| formula | space group | system | functional | result |
|---|---|---|---|---|
| Sn$_{2}$PtS$_{2}$Se$_{4}$ | - | two-dimensional structure, isotropic in-plane strain of +0.8% | SevenNet-l3i5 (machine-learned potential) | strain energy 1.016 meV per atom; average in-plane stress (tensile positive) 0.494 N/m |
| Ge$_{2}$Sb$_{2}$Se$_{2}$Te$_{3}$ | #8 | +4.5% (001) biaxial strain, out-of-plane dimension fixed | DFT (PBE) | strain energy 25.25 meV per atom; average in-plane stress (tensile positive) 2.557 GPa |
| Sn$_{2}$S$_{3}$Se | #46 | biaxial ε$_{∥}$ = +2%, (001) plane | SevenNet-0 (machine-learned potential) | strain energy 3.717 meV per atom; average in-plane stress (tensile positive) 1.149 GPa |
| Sr$_{3}$SnTi$_{2}$O$_{9}$ | #65 | +2.4% (001) biaxial strain, out-of-plane dimension fixed | DFT (PBEsol) | strain energy 16.77 meV per atom; average in-plane stress (tensile positive) 8.851 GPa |
| SnSiO$_{4}$ | #3 | ε_[010] = -1%, uniaxial | PET-OMat-S (machine-learned potential) | strain energy 0.187 meV per atom; σ (uniaxial, tension positive) -0.455 GPa |
| ZrTi$_{4}$N$_{5}$ | #166 | biaxial ε$_{∥}$ = +1.6%, (10-10) plane | PET-OMat-S (machine-learned potential) | strain energy 7.678 meV per atom; average in-plane stress (tensile positive) 7.517 GPa |
| Ti$_{2}$CSi | #25 | biaxial ε$_{∥}$ = +1.6%, (001) plane | MACE-MPA-0 (machine-learned potential) | strain energy 4.341 meV per atom; average in-plane stress (tensile positive) 3.167 GPa |
| CoNiC2O6 | R-3 | -0.8% biaxial strain in the (10-10) plane | PET-OMat-S (machine-learned potential) | strain energy 0.911 meV per atom; average in-plane stress (tensile positive) -1.922 GPa |